MACE-MPA-0 (machine-learned potential) predicts that ordered Mg0.75Zn0.25O (100) (I4/mmm, no. 139) (6.4 Å thin film) has an E_surf of 0.78 J m⁻².
GGA-PBEsol predicts that a two-dimensional (2D) nanosheet of BiSSbTe2 has an E_vac − E_CBM of 4.42 eV.
GGA-PBEsol gives the (10-10) facet of Fe2Si (diiron silicide) (P-3m1, no. 164) (10.1 Å thin film) an E_surf of 2.59 J m⁻².
GGA-PBEsol predicts that the (010) surface of PdNiSi2 (Pmc21) (11.7 Å film) has an E_surf of 2.05 J m⁻².
PBE+D3(BJ) gives Bi4Se3SCl4 (Pm) (remark: doubtful: the cell and its end members may not have kept one structure) a mixing enthalpy with respect to Pnma BiSCl and Pnma BiSeCl of 3.694 meV atom⁻¹.
revPBE predicts that the (100) facet of vanadium(IV) oxide(R) (11.5 Å thin film) (remark: doubtful: it includes the strain energy of another functional's geometry) has an E_surf of 0.21 J m⁻².
GGA-PBEsol predicts that a neutral As vacancy (site 2 of 2) in In7PAs6 (R3) (28-atom cell, from the pure elements) has a ΔEf of 2.49 eV.
TPSS gives a two-dimensional (2D) nanosheet of ordered Sn0.75Ge0.25O (I4mm, no. 107) (N = 2 layers) a valence band maximum below the vacuum level of 4.64 eV.
LDA predicts that Cl5Li2Lu (100) (I4/m, no. 87) (8.1 Å thin film) has an E_surf of 0.50 J m⁻².
PET-OMat-S (machine-learned potential) gives CoMnPd2 (Pmmm, no. 47) a polycrystalline shear modulus in the Voigt-Reuss-Hill approximation of 63.43 GPa and an E_Hill of 163.6 GPa.
GGA-PBE predicts that a (0001) film of Co (about 14 Å thick) has a unit-cell parameter a of 2.491 angstrom, a ⟨dNN⟩ of 2.440 angstrom and a geometric thickness (center to center of the outermost atoms) of 11.97 angstrom.
PBE+D3(BJ) gives the (11-20) surface of In2AlSb2As (P3m1) (11.1 Å film) a valence band maximum below the vacuum level of 4.75 eV.